With DFT (r2SCAN), we obtain for AgZn2MnS4 (I-42m, tetragonal) a wavelength of the dip in reflectivity of 750 nm and a reflectivity at the dip wavelength of 5 %.

Calculations on Cs2PaNp3O12 (P-1, triclinic) with r2SCAN+U yield a cell volume per atom of 19.5 A^3/atom.

With r2SCAN+rVV10, we obtain for C22H16N2 (P-1, triclinic) a C24 of -11.5 GPa, a C25 of 11.0 GPa, a C26 of -18.9 GPa, a C34 of -0.9 GPa, a C35 of -0.6 GPa and a C36 of -2.2 GPa.

With DFT (r2SCAN), we obtain for Pd2In2Bi (P4/mbm, tetragonal) an average Pd Bader charge of -0.62 e, an average In Bader charge of 0.54 e and an average Bi Bader charge of 0.15 e.

With r2SCAN+rVV10, we obtain for KErCl4 (C2/c, monoclinic) a splitting of the top two valence bands of 0.00 eV.

With DFT (r2SCAN), we obtain for ordered Sr0.7Ca0.3 (C2/m, monoclinic) a shear modulus of elasticity of 8.4 GPa, a Young modulus of 21.1 GPa, a ν of 0.25, a theoretical density of 2.35 g/cc, a bulk modulus B of 14.0 GPa and a universal anisotropy of 3.4.

Calculations on V3Fe4Ga (R-3m, rhombohedral) with DFT (r2SCAN) yield a V 3d contribution to N(E_F) in states per eV per V atom of 0.74, a Fe 3d contribution to N(E_F) in states per eV per Fe atom of 0.94, a Ga 4s contribution to N(E_F) in states per eV per Ga atom of 0.015 and a Ga 4p contribution to N(E_F) in states per eV per Ga atom of 0.22.

Calculations on TiCrFeAl (F-43m, cubic) with hybrid DFT (HSE06) yield a calculated VBM–CBM gap of 1.33 eV.

With r2SCAN+U, we obtain for Fr2NpF6 (P-3m1) an opposite-spin valence band edge below the VBM of 2.65 eV and a conduction band edge splitting ΔE_c between spin channels of 0.23 eV.

With r2SCAN+U, we obtain for BaMnWO6 (P312) a m_e* of 3.00 m_0.

Calculations on La6FeCl11 (C2/m) with r2SCAN+rVV10 yield a cell volume per atom of 27.4 A^3/atom.

With DFT (r2SCAN), we obtain for Na2Cr3Te2Se4 (C2/m) a minimum Cr–Se interatomic distance of 2.53 Å, a minimum Cr–Te interatomic distance of 2.74 Å and a minimum Na–Se interatomic distance of 2.94 Å.

With r2SCAN+rVV10, we obtain for BaSrAu (I4mm, tetragonal) a R(450 nm) of 40 %, a R(550 nm) of 62 %, a R(633 nm) of 64 % and a R(650 nm) of 65 %.

Calculations on La3RhAu (Cmcm, orthorhombic) with DFT (r2SCAN) yield an interband part of Im ε(ω) at a photon energy of 3 eV of 10 and an interband part of Im ε(ω) at a photon energy of 5 eV of 7.6.

With DFT (r2SCAN), we obtain for Pr2Pt3Si5 (Ibam, orthorhombic) a C11 of 253 GPa, a C12 of 114 GPa, a C13 of 98.7 GPa, a C22 of 235 GPa, a C23 of 103 GPa and a C33 of 211 GPa.

Calculations on HfNi2Pt (P4/mmm) with DFT (r2SCAN) yield a C11 of 343 GPa, a C12 of 170 GPa, a C13 of 156 GPa, a C33 of 299 GPa, a C44 of 125 GPa and a C66 of 106 GPa.

With r2SCAN+rVV10, we obtain for Ag3Bi3TiSe8 (R-3m, rhombohedral) a n(Ag 4d) per atom summed over filled states of 9.8, a barycentre of the filled part of the Ag 4d band referenced to the valence band edge E_v of -3.90 eV, a n(Bi 6s) per atom summed over filled states of 2.0, a barycentre of the filled part of the Bi 6s band referenced to the valence band edge E_v of -10.87 eV, a n(Bi 6p) per atom summed over filled states of 2.3 and a n(Ti 3d) per atom summed over filled states of 2.5.

Calculations on ZrGeTe3Se (Cmc21, orthorhombic) with r2SCAN+rVV10 yield a magnitude of e²qQ/h at the Ge site of 57.2 MHz, a highest Ge NQR frequency of 9.52 MHz, a selenium electric field gradient (V_zz) of -21.0 ×10²¹ V/m² and a η_Q(Se) of 0.80.

With DFT (r2SCAN), we obtain for SrRu(BO3)2 (R-3, rhombohedral) a cell volume per atom of 11.5 A^3/atom.

Calculations on CsLa2AgSe4 (Cmcm, orthorhombic) with r2SCAN+rVV10 shifted to the HSE06 gap yield a long-wavelength refractive index of 2.44, an electronic dielectric constant of 5.97, an index of refraction at 589 nm of 2.65, a zero-frequency electronic birefringence Δn(0) of 0.068, a birefringence at 589 nm of 0.088 and a threshold energy for direct absorption of 1 per micrometer of 3.03 eV.

With DFT (r2SCAN), we obtain for Y2PdPtIn4 (Amm2, orthorhombic) a N(E_F) including spin-orbit coupling of 0.38 per eV per atom.

Calculations on Ce2NiPuS5 (Cmc21) with DFT (r2SCAN) yield a net magnetization of 0.67 μB/atom.

With r2SCAN+rVV10, we obtain for C8H22I6N2Pb (P21/c, monoclinic) a calculated VBM–CBM gap of 2.48 eV.

Calculations on SrPd4In6 (P-6m2, hexagonal) with DFT (r2SCAN) yield a calculated VBM–CBM gap of 0.00 eV.

With r2SCAN+rVV10, we obtain for BaV2O2F8 (P-1) a n(Ba 5p) per atom summed over filled states of 6.0, a barycentre of the filled part of the Ba 5p band referenced to the valence band edge E_v of -8.58 eV, a n(V 3d) per atom summed over filled states of 2.7, a barycentre of the filled part of the V 3d band referenced to the valence band edge E_v of -2.85 eV, a n(O 2p) per atom summed over filled states of 4.4 and a barycentre of the filled part of the O 2p band referenced to the valence band edge E_v of -1.12 eV.

With r2SCAN+rVV10, we obtain for C14H13BrN2PdS (P-1) a splitting of the top two valence bands of 0.03 eV.

Calculations on Ba3Sc2Ge4O14 (C2, monoclinic) with DFT (r2SCAN) yield a K/G of 2.13, a longitudinal sound velocity of 5.60 km/s, a S-wave velocity V_S of 3.01 km/s, a Debye velocity of 3.36 km/s, a θ_D of 407 K and a minimal lattice thermal conductivity (k_min) of 1.1 W m⁻¹ K⁻¹.

Calculations on ordered Mg0.5Zn1.5Zr (P4/mmm, tetragonal) with DFT (r2SCAN) yield a n(Zr 4d) per atom summed over filled states of 3.6, a Zr 4d-band center vs. E_F (occupied states) of -1.60 eV, a n(Zn 3d) per atom summed over filled states of 9.9 and a Zn 3d-band center vs. E_F (occupied states) of -7.29 eV.

Calculations on W3Pt11 (Amm2, orthorhombic) with DFT (r2SCAN) (remark: metallic, and in good metals electrons carry most of the heat) yield a K/G of 3.07, a longitudinal sound velocity of 4.52 km/s, a S-wave velocity V_S of 2.15 km/s, a Debye velocity of 2.42 km/s, a θ_D of 291 K and a minimal lattice thermal conductivity (k_min) of 0.80 W m⁻¹ K⁻¹.

With DFT (r2SCAN), we obtain for Zr2Ni2Ag (P4/mbm) a formation energy from the elements of -0.36 eV atom⁻¹.

Calculations on CuAuSn2 (P-3m1, trigonal) with DFT (r2SCAN) yield a minimum Cu–Au interatomic distance of 2.64 Å and a minimum Cu–Sn interatomic distance of 2.73 Å.

Calculations on Ca2LuSe3 (P-3m1) with DFT (r2SCAN) yield a density of electronic states at ε_F of 0.22 per eV per atom.